Computed values

Formula & Symmetry & System & Method & Result \\
\hline
HfGe3O8 & Cmmm & -2.4% biaxial strain in the (001) plane & PET-MAD-S 1.6 (machine-learned potential) & E$_{strained}$ − E$_{unstrained}$ 14.94 meV atom⁻¹; direction-averaged in-plane stress σ$_{ip}$ (positive for tension) -10.26 GPa \\
MgLa2WO6 & R-3 & +3.6% biaxial strain in the (11-20) plane & PET-OMat-S (machine-learned potential) & E$_{strained}$ − E$_{unstrained}$ 6.652 meV atom⁻¹; direction-averaged in-plane stress σ$_{ip}$ (positive for tension) 4.215 GPa \\
table salt & - & +3% uniaxial strain along [111] & PET-OMat-S (machine-learned potential) & E$_{strained}$ − E$_{unstrained}$ 2.093 meV atom⁻¹; σ (uniaxial, tension positive) 0.960 GPa \\
ferroelectric orthorhombic hafnium dioxide & - & +1% uniaxial strain along [100], other dimensions held & GGA-PBE & E$_{strained}$ − E$_{unstrained}$ 0.982 meV atom⁻¹; σ (uniaxial, tension positive) 3.148 GPa \\
CoFeMn$_{2}$ & P4mm & +1.5% biaxial strain in the (110) plane, other dimensions held & MEAM (force field) & E$_{strained}$ − E$_{unstrained}$ 6.159 meV atom⁻¹; direction-averaged in-plane stress σ$_{ip}$ (positive for tension) 5.349 GPa \\
Al$_{7}$Cu$_{4}$Ni$_{2}$Co$_{2}$ & P3m1 & -3.6% biaxial strain in the (0001) plane & MACE-MPA-0 (machine-learned potential) & E$_{strained}$ − E$_{unstrained}$ 31.13 meV atom⁻¹; direction-averaged in-plane stress σ$_{ip}$ (positive for tension) -10.22 GPa \\
Ti$_{3}$SrBa$_{2}$O$_{9}$ & Cm & +2.25% biaxial strain in the (001) plane, other dimensions held & SevenNet-l3i5 (machine-learned potential) & E$_{strained}$ − E$_{unstrained}$ 7.141 meV atom⁻¹; direction-averaged in-plane stress σ$_{ip}$ (positive for tension) 3.585 GPa \\
H$_{2}$SeO$_{4}$ & P2$_{1}$2$_{1}$2$_{1}$ & -0.5% uniaxial strain along [010] & r2SCAN+D3(BJ) & E$_{strained}$ − E$_{unstrained}$ 0.097 meV atom⁻¹; σ (uniaxial, tension positive) -0.212 GPa \\